Computed values

MACE-MPA-0 (machine-learned potential) gives a 2D sheet of Mg₂Cd₂I₅Cl₃ (biaxial strain ε∥ = +2%) a strain energy of 3.874 meV/atom and an average in-plane stress (tensile positive) of 0.600 N/m.

PET-OMat-S (machine-learned potential) predicts that La2O2Se in P-3m1 (-3% biaxial strain in the (0001) plane) has a strain energy of 20.38 meV/atom and an avg. in-plane stress (+ = tension) of -5.487 GPa.

MEAM (force field) predicts that MnFe₂ in Cmmm, No. 65 (biaxially strained by +0.5% in the (001) plane) has a strain energy of 0.576 meV/atom and an avg. in-plane stress (+ = tension) of 1.531 GPa.

Stillinger-Weber (force field) gives Zn₄S₃Se in P3m1, No. 156 (uniaxially strained by -1% along [0001]) a strain energy of 0.607 meV/atom and a σ_uniaxial (tensile > 0) of -0.952 GPa.

EAM (force field) predicts that CoPdNi in P3m1, No. 156 (biaxially strained by -2% in the (112̄0) plane) has a strain energy of 8.410 meV/atom and an avg. in-plane stress (+ = tension) of -5.411 GPa.

DFT (PBEsol) predicts that Au₃PdCu₄Sn₄ in Amm2, No. 38 (uniaxially strained by -2.25% along [100]) (remark: doubtful) has a strain energy of 4.345 meV/atom.

DFT (PBE) gives calcite-type ScBO3 in R-3c (-1% biaxial strain in the (11-20) plane) a strain energy of 1.959 meV/atom and an avg. in-plane stress (+ = tension) of -2.931 GPa.

PET-OMat-S (machine-learned potential) gives CsLiSnN₂ in P4̄m2, No. 115 (+1% biaxial strain parallel to (001), zero out-of-plane strain) a strain energy of 1.625 meV/atom and an avg. in-plane stress (+ = tension) of 1.280 GPa.

PET-OMat-S (machine-learned potential) gives HfZr₃Nb₂N₆ in P3m1, No. 156 (biaxially strained by +1% in the (0001) plane) a strain energy of 2.528 meV/atom and an avg. in-plane stress (+ = tension) of 3.421 GPa.

DFT-LDA gives rock-salt lead sulfide (uniaxially strained by +0.75% along [001]) a strain energy of 0.683 meV/atom and a σ_uniaxial (tensile > 0) of 1.183 GPa.

DFT (PBEsol) predicts that vacancy-ordered double perovskite rubidium hexabromostannate in Fm3̄m, No. 225 (biaxially strained by +1.5% in the (110) plane) has a strain energy of 1.002 meV/atom and an avg. in-plane stress (+ = tension) of 0.349 GPa.

MACE-MPA-0 (machine-learned potential) predicts that Ba2SrTi3O9 in P4/mmm (+0.5% uniaxial strain along [001]) has a strain energy of 0.226 meV/atom and a σ_uniaxial (tensile > 0) of 1.132 GPa.

PBE+D3(BJ) gives HgZnS₂ in P3m1, No. 156 (biaxially strained by -0.5% in the (101̄0) plane) a strain energy of 0.329 meV/atom and an avg. in-plane stress (+ = tension) of -0.459 GPa.

SevenNet-l3i5 (machine-learned potential) gives Zr₃TiO₈ in I4̄2m, No. 121 (biaxially strained by +1% in the (110) plane) a strain energy of 0.469 meV/atom and an avg. in-plane stress (+ = tension) of 0.716 GPa.

MACE-MPA-0 (machine-learned potential) gives Sr2PdO3 in Immm (+1.5% biaxial strain in the (100) plane, other dimensions held) a strain energy of 5.801 meV/atom and an avg. in-plane stress (+ = tension) of 3.808 GPa.

DFT (PBE) predicts that InAl₃O₆ in Cm, No. 8 (+1% biaxial strain parallel to (001), zero out-of-plane strain) has a strain energy of 2.493 meV/atom and an avg. in-plane stress (+ = tension) of 3.608 GPa.